Formula; Case; Theory; Remark; Result
bare monoclinic HfO2(-111); ordered monolayer of the phosphonic acid C4H11O3P (R-PO(OH)2 → RPO3H* + H*, R = butyl, H* on a surface anion), 4.58 molecules per nm², 2 per cell; r2SCAN+rVV10 on rev-vdW-DF2 geometries; "not checked against measurements; a proton has passed between the heads, so the equation gives their average form"; grafting energy per molecule from the vapour onto the ungrafted surface (favourable when negative) -3.28 eV
Mo(110) (clean surface); ordered monolayer of the phosphonic acid C8H19O3P (R-PO(OH)2 → RPO3* + H2, R = octyl), 4.77 molecules per nm², 1 per cell; r2SCAN+rVV10 on rev-vdW-DF2 geometries; not checked against measurements; "grafting energy per molecule from the vapour onto the ungrafted surface (favourable when negative) -3.96 eV; Φ_bare 4.76 eV"
Cu(100) (clean surface); ordered monolayer of the carboxylic acid C7H6O2 (R-COOH → RCOO* + ½ H2, R = phenyl), 5.26 molecules per nm², 2 per cell; r2SCAN+rVV10 on rev-vdW-DF2 geometries; not checked against measurements; "grafting energy per molecule from the vapour onto the ungrafted surface (favourable when negative) -1.56 eV; Φ_bare 4.66 eV"
hydroxylated (0001) surface of α-Al2O3 with a bridging OH coverage of 15.3 per nm²; ordered monolayer of the aminosilane C10H17NSi (O-H* + R-SiMe2(NMe2) → O-SiMe2R* + HNMe2, R = phenyl), 3.41 molecules per nm², 2 per cell; rev-vdW-DF2; "not checked against measurements; includes a rearrangement of the surface"; "grafting energy per molecule from the vapour onto the ungrafted surface (favourable when negative) 0.75 eV; area-normalised energy of reaction between the uncoated substrate and the vapour (negative when exothermic) 2.6 eV/nm²"